First-principles data

Compound; Space group; System; Theory; Result
trigonal GaInSe2; P3m1; at 0.5 GPa; DD-PBE0; calculated lowest direct bandgap 1.273 eV
tetragonal Bi2Ca2Sr2S; I4/mmm; -; PBEsol; "elastic constant C13 13.43 GPa; elastic constant C33 85.49 GPa; elastic constant C44 18.11 GPa; Poisson's ratio (Voigt–Reuss–Hill average) 0.228; longitudinal sound velocity vl (polycrystalline) 3.749 km/s; aggregate shear-wave velocity VS 2.225 km/s"